- a single Nb adatom at an A step (with a square microfacet) of Re(0001): transition-state theory on r2SCAN+rVV10 (remark: this method missed its lab check on barriers) hop frequency per pathway along the bottom of the step at 25 °C 44000 s⁻¹, hop frequency per pathway along the bottom of the step at 100 °C 1.7e+06 s⁻¹, hop frequency per pathway along the bottom of the step at 250 °C 1.1e+08 s⁻¹, hop frequency per pathway along the bottom of the step at 400 °C 1.2e+09 s⁻¹
- single Fe atom adsorbed at the B step edge (triangular microfacet) of Hf(0001): transition-state theory on RPBE with PBEsol's prefactor (remark: the same calculation in r2SCAN+rVV10 missed its lab check on barriers; the adatom is metastable, as it's lower once it enters or rearranges the surface; functionals disagree on its spin; only a scale, as the barrier is under 3 kT) hop frequency per pathway along the bottom of the step at 250 °C 3.5e+11 s⁻¹, hop frequency per pathway along the bottom of the step at 400 °C 5.7e+11 s⁻¹
- lone Au adatom at a square-microfaceted A step on Zn(0001): transition-state theory on r2SCAN+rVV10 (remark: this method missed its lab check on barriers) hop frequency per pathway along the bottom of the step at 25 °C 860000 s⁻¹, hop frequency per pathway along the bottom of the step at 100 °C 1.6e+07 s⁻¹, hop frequency per pathway along the bottom of the step at 250 °C 4.7e+08 s⁻¹, hop frequency per pathway along the bottom of the step at 400 °C 3.1e+09 s⁻¹
- lone Ag adatom at a square-microfaceted A step on Pt(111): transition-state theory on PBEsol (remark: the same calculation in r2SCAN+rVV10 missed its lab check on barriers) hop frequency per pathway along the bottom of the step at 25 °C 370000 s⁻¹, hop frequency per pathway along the bottom of the step at 100 °C 9.3e+06 s⁻¹, hop frequency per pathway along the bottom of the step at 250 °C 3.7e+08 s⁻¹, hop frequency per pathway along the bottom of the step at 400 °C 2.8e+09 s⁻¹